When Ba4Mg4AlGa3 (space group No. 107) (+1.5% strain applied along the [110] axis) is calculated with HSE06, the calculated band-gap energy is 0.00 eV.